DFT results

At the DFT (r2SCAN) level, a Cl dopant on a Si site (ClSi) in Mg2Si (Fm-3m) (on 1 of 16 sublattice sites) (remark: doubtful: a label or description may not fit the structure that was computed) shows a ⟨d⟩ from the doped site to its 8 NNs of 3.056 Å. According to PET-OMAD-S (machine-learned potential), Al4PN3 (Pm-3m) has an incompressibility of 186 GPa. At the hybrid DFT (HSE06) level, Ge substituting for O (next to 1 Mg and 2 Mo) in wolframite-type MgMoO4 (P2/c) (1 in 16) (remark: doubtful: two programs disagree under PBEsol) shows a substitution energy E_sub of 5.2 eV. According to Stillinger-Weber (force field), HgCd2SeTe2 (I-4m2) has a volume of 32 Å³ per atom.